* monoclinic BaTeO₃ in P2₁/m, No. 11: PBEsol average high-frequency dielectric constant 4.179, long-wavelength index of refraction (isotropic average) 2.044
* tetragonal ReWMo₂O₁₂ in I4mm, No. 107: r2SCAN density of states within about 0.4 eV of the Fermi energy 0.136 states/eV per atom
* C14 Laves phase NbFe₂: r2SCAN density of states within about 0.4 eV of the Fermi energy 1.014 states/eV per atom, degree of spin polarisation around E_F 10.95 %, maximum spin magnetic moment on a single atom 2.249 μ_B
* tetragonal Sc₄InN₅ in I4/mmm, No. 139: PBEsol stiffness matrix element C44 146.3 GPa
* tetragonal TiMoN(100) slab in I4̄m2, No. 119, 4.2-Å-thick slab: LDA E_vac − E_F 4.09 eV
* tetragonal Mo₃B₂ in P4/mbm, No. 127, Ga incorporated on the B sublattice, 1 in every 12 substituted: PET-OMat-S (machine-learned potential) energy of substitution 2.20 eV
* monoclinic Ge₄SSeTe₂ in Pm, No. 6, 2D sheet, 1-layer slab: r2SCAN calculated smallest direct gap 0.727 eV
* LuTiB2O6 in R-3: SevenNet-l3i5 (machine-learned potential) formation energy from the elements -2.87 eV per atom
* monoclinic Al₄P₃As in Cm, No. 8: PBEsol bulk elastic modulus 83 GPa
* zabuyelite (Li₂CO₃), (001) surface plane, 5.8-Å-thick slab: PBE ionization potential (IP) 5.95 eV
* orthorhombic HfZrO₄(010) slab in Pmmn, No. 59, 7.1-Å-thick slab: PBEsol calculated bandgap energy 3.48 eV
* tetragonal PtNi₃Al₄ in P4/mmm, No. 123, Cu incorporated on the Ni sublattice (site 1 of 2), 1 in every 12 substituted: SevenNet-0 (machine-learned potential) energy of substitution 0.70 eV
* monoclinic FeCo₄(100) slab in C2/m, No. 12, 7.1-Å-thick slab: PBE E_vac − E_F 4.20 eV
* monoclinic Li₄Cl₃Br in C2/m, No. 12: PBEsol formation energy from the elements -1.82 eV per atom
* rhombohedral GaSb in R3m, No. 160, Hg incorporated on the Ga sublattice, -1.5% biaxial strain in the (111) plane, 1/16 doping: PBE (remark: doubtful) energy of substitution 0.79 eV
* orthorhombic Ge₅Si(010) slab in Imm2, No. 44, film thickness: 12.1 Å, termination: H: LDA ionization potential (IP) 4.44 eV